Simulation summary

B3PW91 gives cesium lutetium oxide (CsLuO2) (space group P63/mmc, No. 194) a calculated band gap of 4.3 eV.